Task: estimate the r2SCAN+rVV10 result for a NiIn$_6$Bi$_2$(10$\bar{1}$0) slab [P$\bar{6}$2m] (slab thickness = 6.9 Å).
Answer: γ$_{surf}$ 0.49 J/m2

Q: What does optPBE-vdW give for a neutral missing N atom (VN) (next to 3 Al and 1 Ga) in GaAl$_6$BN$_8$ [F$\bar{4}$3m] (32-atom simulation cell) (remark: doubtful: the moment doesn't fit the electron count, so bands are partly filled on this k-mesh)?
A: The computed maximum bandgap in the neighbourhood of the Fermi energy is 2.232 eV and the computed E$_{gap}$ (HOMO-LUMO) is 0.000 eV.

Q: What does DFT-HSE06 give for a NiTi(001) slab [Pnma] (slab thickness = 10.1 Å)?
A: The mean density of states in a window of roughly ±0.2 eV centred on E$_F$ is 0.618 states/eV per atom.

Task: estimate the DFT-HSE06 result for a Mg$_5$YAg$_6$(001) slab [P2/m] (slab thickness = 7.1 Å).
Answer: work function 3.85 eV

Task: estimate the rVV10 result for Yb$_3$InC [Pm$\bar{3}$m].
Answer: mean density of states in a window of roughly ±0.4 eV centred on E$_F$ 1.257 states/eV per atom

Task: estimate the HSE03+SOC result for a RbSr$_2$TaO$_5$(010) slab [Immm] (slab thickness = 12.5 Å).
Answer: CBM depth below vacuum 2.73 eV

Q: What does DFT-HSE06 give for a Ti$_4$CP$_2$N(11$\bar{2}$0) slab [P$\bar{3}$m1] (slab thickness = 6.3 Å)?
A: The work function is 4.14 eV.

Task: estimate the DFT-PBEsol result for BaCa3Zn4Sn4 [Cm].
Answer: mean Ca–neighbor distance (14 nearest neighbors) 3.392 Å and mean Ba–neighbor distance (14 nearest neighbors) 3.499 Å

Q: What does DFT-PBEsol give for S substituting for Te (site 1 of 2) in Y8Bi3SbTe4 [R-3m] (1 in 8)?
A: The substitution energy is -0.78 eV.

Q: What does DFT-HSE06 give for the (001) surface of Sr2TaN3 [C2/c] (18.7 Å film)?
A: The ionization potential (IP) is 4.58 eV.

Task: estimate the DFT-r2SCAN result for Hg replacing Na (HgNa) in NaBe$_4$As$_3$ [P4/mmm] (site fraction 1/8).
Answer: substitution energy 2.16 eV

Q: What does revTPSS give for Mg$_3$SiO [Imma]?
A: The mean density of states in a window of roughly ±0.4 eV centred on E$_F$ is 0.098 states/eV per atom.

Q: What does DFT-r2SCAN give for Fe replacing vanadium ($\mathrm{Fe_{V}}$) in ZrVN$_2$ [I4$_1$/amd] (site fraction 1/8) (remark: not the ground state)?
A: The lattice parameter a is 4.448 Å, the unit cell dimension c is 8.787 Å, the average bond length at the dopant site (6 nearest neighbors) is 2.242 Å and the volume change per atom is 0.084 %.

Q: What does DFT-PBEsol give for a neutral Ba interstitial in Ba3Ge2Te6 [I4/mmm] (33-atom cell, from the pure elements)?
A: The formation energy is -2.10 eV.

Q: What does r2SCAN+rVV10 give for a free-standing 2D crystal of CaI$_2$?
A: The ionization potential (IP) is 7.09 eV.

Task: estimate the DFT-r2SCAN result for the (110) surface of Mg2ScPd [F-43m] (7.1 Å film).
Answer: work function 3.79 eV